Within r²SCAN, ordered Mg0.2Hg0.8S (I-4m2) is found to have a me* of 0.06 m_e.
AlGa3P3Sb (Amm2) was studied in AK13, where its me* equals 0.27 m_e.
Within r²SCAN, ordered In1.5Al0.5O3 (P-6m2) is found to have a me* of 0.24 m_e.
ZnHgBe2Se4 (P3m1) was studied in PBEsol+D3(BJ), where its me* equals 0.09 m_e.
Within rVV10, LaH2I (P-3m1) is found to have a me* of 1.04 m_e.
Within r²SCAN, NbYS4 (I4_1/a) is found to have a me* of 1.13 m_e.
La4Ba3O9 (R-3) was studied in r²SCAN, where its me* equals 0.49 m_e.
Within LDA, VScBa2O6 (Fm-3m) is found to have a me* of 0.81 m_e.
Zn4HgCdS4Se2 (Cm) was studied in r²SCAN, where its me* equals 0.14 m_e.
Within HISS+SOC, Ti2Ag4SeSTe4 (Cm) is found to have a me* of 0.85 m_e.
Na2SrSiTe4 (I-42m) was studied in TASK, where its me* equals 0.42 m_e.
Na2Ca2SeTeF2 (P4mm) was studied in HISS, where its me* equals 0.33 m_e.
Al6GaBN8 (F-43m) was studied in WC, where its me* equals 0.42 m_e.
Within HISS, In4HgSb4S (R3m) is found to have a me* of 0.05 m_e.
Within optB86b-vdW, Ag4Au4Se3S (Cm) is found to have a me* of 0.17 m_e.
Within r²SCAN, Ag2ScYS4 (Cmm2) is found to have a me* of 1.08 m_e.
Y2LuAlO6 (R-3) was studied in TASK, where its me* equals 0.75 m_e.
Hg2Mg2STe3 (Pmm2) was studied in r²SCAN, where its me* equals 0.11 m_e.
Within optB88-vdW, In2CaSe4 (I422) is found to have a me* of 0.20 m_e.
Within HSE06, Ga2SSe2 (Imm2) is found to have a me* of 0.20 m_e.
Within r²SCAN, CaLuPO (R-3m) is found to have a me* of 1.62 m_e.
GaPdZrLi (F-43m) was studied in r²SCAN, where its me* equals 1.14 m_e.
MgCd5STe5 (P3m1) was studied in r²SCAN, where its me* equals 0.15 m_e.
Within r²SCAN, SnPb3O6 (R-3) is found to have a me* of 2.39 m_e.